Q: What does r2SCAN-D4//ωB97X-D3(BJ) give for gaseous HfF(NMe2)3 (name: tris(dimethylamido)fluorohafnium) (remark: not checked against measurements; the ion is at best metastable)?
A: The adiabatic electron affinity is -0.50 eV and the anion vertical detachment energy is 0.76 eV.

Q: What does ωB97M-V//ωB97X-D3(BJ) give for gaseous LaEt2 (name: diethyllanthanum) (remark: not checked against measurements)?
A: The adiabatic electron affinity (the anion is rearranged) is 0.60 eV.

Task: estimate the ωB97M-V//ωB97X-D3(BJ) result for gaseous CuCp(NH3) (name: ammine(cyclopentadienyl)copper) (remark: not checked against measurements; more diffuse functions might bind the anion more).
Answer: adiabatic electron affinity 0.02 eV and anion vertical detachment energy 0.06 eV

Q: What does ωB97M-V//ωB97X-D3(BJ) give for gaseous CH2FCF3 (name: 1,1,1,2-tetrafluoroethane) (remark: not checked against measurements; the ion is at best metastable)?
A: The adiabatic electron affinity (the anion is much stretched) is -0.58 eV and the anion vertical detachment energy (the anion is much stretched) is 2.79 eV.

Q: What does ωB97M-V//ωB97X-D3(BJ) give for gaseous NH2OH (name: hydroxylamine) (remark: not checked against measurements; the ion is at best metastable)?
A: The adiabatic electron affinity (the anion is in loosely held pieces) is -0.16 eV and the anion vertical detachment energy (the anion is in loosely held pieces) is 2.67 eV.

Q: What does B2GP-PLYP-D3(BJ)//ωB97X-D3(BJ) give for gaseous Si(OMe)(OEt) (name: ethoxo(methoxo)silicon) (remark: not checked against measurements; more diffuse functions might bind the anion more; the ion is at best metastable)?
A: The adiabatic electron affinity is -0.27 eV and the anion vertical detachment energy is 0.07 eV.

Q: What does r2SCAN-D4//ωB97X-D3(BJ) give for gaseous C3F8 (name: octafluoropropane) (remark: not checked against measurements; the ion is at best metastable)?
A: The adiabatic electron affinity (the anion is much stretched) is 0.11 eV and the anion vertical detachment energy (the anion is much stretched) is 2.96 eV.

Q: What does B2GP-PLYP-D3(BJ)//ωB97X-D3(BJ) give for gaseous HNCO (name: isocyanic acid) (remark: the ion is at best metastable)?
A: The adiabatic electron affinity is -0.57 eV.

Q: What does r2SCAN-D4//ωB97X-D3(BJ) give for gaseous Se(NH2)2 (name: diamidoselenium) (remark: not checked against measurements; the ion is at best metastable; a dipole-bound anion wouldn't show in this basis)?
A: The adiabatic electron affinity is 0.01 eV.

Q: What does ωB97M-V//ωB97X-D3(BJ) give for gaseous CF3CFC(O)CF2CF3 (remark: not checked against measurements)?
A: The adiabatic electron affinity is 3.32 eV.

Task: estimate the ωB97M-V//ωB97X-D3(BJ) result for gaseous CF2C(O)OH (remark: not checked against measurements).
Answer: adiabatic electron affinity 1.71 eV

Task: estimate the r2SCAN-D4//ωB97X-D3(BJ) result for gaseous TiMe3 (name: trimethyltitanium) (remark: not checked against measurements; a ground state's spin is unsure).
Answer: adiabatic electron affinity 0.38 eV and anion vertical detachment energy 0.74 eV

Q: What does PBE0-D3(BJ)//ωB97X-D3(BJ) give for gaseous tBu (name: tert-butyl radical) (remark: this method's mean absolute error is over its lab check's limit; the ion is at best metastable)?
A: The adiabatic electron affinity is -0.24 eV.

Q: What does r2SCAN-D4//ωB97X-D3(BJ) give for gaseous SnMe3(CF3) (name: trimethyl(trifluoromethyl)tin) (remark: not checked against measurements; the ion is at best metastable; a dipole-bound anion wouldn't show in this basis)?
A: The adiabatic electron affinity is 0.07 eV.

Q: What does PBE0-D3(BJ)//ωB97X-D3(BJ) give for gaseous AlMe(OH2) (name: aqua(methyl)aluminium) (remark: not checked against measurements; more diffuse functions might bind the anion more; the ion is at best metastable; a dipole-bound anion wouldn't show in this basis)?
A: The adiabatic electron affinity (the anion is in loosely held pieces) is 0.16 eV.

Q: What does r2SCAN-D4//ωB97X-D3(BJ) give for gaseous SeOF (name: fluorooxoselenium) (remark: this method's mean absolute error is over its lab check's limit)?
A: The adiabatic electron affinity is 1.59 eV.

Q: What does CCSD(T)//ωB97X-D3(BJ) give for gaseous Mo(dmae) (name: (2-dimethylaminoethoxo)molybdenum) (remark: not checked against measurements; a ground state's spin is unsure)?
A: The adiabatic electron affinity (the anion is rearranged) is 0.48 eV and the anion vertical detachment energy (the anion is rearranged) is 0.95 eV.

Q: What does ωB97M-V//ωB97X-D3(BJ) give for gaseous TaCl3Br (name: bromotrichlorotantalum) (remark: not checked against measurements; a ground state's spin is unsure)?
A: The adiabatic electron affinity is 2.01 eV and the anion vertical detachment energy is 2.38 eV.

Task: estimate the ωB97M-V//ωB97X-D3(BJ) result for gaseous CHCl3 (name: trichloromethane) (remark: not checked against measurements).
Answer: adiabatic electron affinity (the anion is in loosely held pieces) 0.98 eV

Q: What does ωB97M-V//ωB97X-D3(BJ) give for gaseous CH3CH2CH2CHSH (remark: not checked against measurements)?
A: The adiabatic electron affinity is 0.61 eV.

Task: estimate the r2SCAN-D4//ωB97X-D3(BJ) result for gaseous MgHEt (name: ethylhydridomagnesium) (remark: not checked against measurements; the ion is at best metastable).
Answer: adiabatic electron affinity 0.27 eV and anion vertical detachment energy 0.66 eV

Task: estimate the B2GP-PLYP-D3(BJ)//ωB97X-D3(BJ) result for gaseous Se(vinyl)2 (name: divinylselenium) (remark: not checked against measurements; the ion is at best metastable).
Answer: adiabatic electron affinity -0.71 eV and anion vertical detachment energy 0.94 eV

Q: What does B2GP-PLYP-D3(BJ)//ωB97X-D3(BJ) give for gaseous SOF4 (name: thionyl tetrafluoride)?
A: The adiabatic electron affinity is 2.43 eV.

Q: What does B2GP-PLYP-D3(BJ)//ωB97X-D3(BJ) give for gaseous Ta(OMe)3 (name: trimethoxotantalum) (remark: not checked against measurements; spin-contaminated; the ion is at best metastable)?
A: The adiabatic electron affinity is -0.55 eV and the anion vertical detachment energy is 0.37 eV.